formula; system; method; remark; result
NH2/α-cristobalite SiO2(101) with 4.9 Cl nm⁻²; coverage 0.61 per nm², reacted: its N on 1 Si, Cl came loose from the slab, and in the surface 1 Si-Cl bond opened; rev-vdW-DF2//r2SCAN+rVV10; "not checked against measurements; other products may be lower"; reactive adsorption energy E_ads vs. gas-phase adsorbate (more negative = stronger binding) -0.94 eV
pair of substitutional C atoms on adjacent top and bottom S sites in freestanding monolayer 2H-MoS2; -; dielectric-dependent range-separated hybrid r2SCAN; -; "q_max (stable charge states) 1 e; lower limit of the stable charge-state range -2 e"